First-principles data

rev-vdW-DF2 run on Rh(acac)(cod) adsorbed on Rh(111) precovered with 5.7 CO per nm², 1.57 nm² cell, acac: acetylacetonate, cod: 1,5-cyclooctadiene finished: q_Bader(ads) = 0.04 e, ΔWF on adsorption = -1.67 eV, highest harmonic wavenumber of the adsorbate = 3073 cm⁻¹
DFT-r2SCAN run on amorphous In-Zn-O with In:Zn = 1:2, Zn atom (bonded to 4 O; 2.46 Å from the defect) at an O vacancy holding one H (charge +1; as H on metal; the missing O was bonded to 4 Zn; nearest metals Zn at 1.9 Å, Zn at 1.9 Å, Zn at 2.0 Å, Zn at 2.5 Å and Zn at 3.5 Å) (remark: such values missed their lab check; a learned potential made the glass) finished: ⁶⁷Zn quadrupole coupling constant (C_Q) = -18.1 MHz, quadrupolar asymmetry = 0.71
r²SCAN on HSE06 geometries run on monoclinic HfO2, complex formed by a substitutional Si impurity at the Hf site and a substitutional Ti impurity at the Hf site, q = -1, S = 1/2, approximately C1 symmetry finished: sum of Hf atomic spin populations = 0.03 electrons, sum of O atomic spin populations = 0.08 electrons, sum of Si atomic spin populations = 0.00 electrons, sum of Ti atomic spin populations = 0.88 electrons
rev-vdW-DF2//r²SCAN+rVV10 run on H-passivated Si(110) with a single H on every outermost Si atom, reaction Si-H* + InMe3 → Si-InMe2* + CH4 (ligand exchange on a hydrogen-ended surface), 1.25 nm² surface cell (remark: not checked against measurements) finished: reactant adsorption energy (negative if bound) = -0.45 eV, energy of reaction ΔEr (reactants and products both separated) = -1.20 eV, reaction energy from isolated reactants to adsorbed products (before desorption) = -1.30 eV, desorption energy of the gas-phase product = 0.09 eV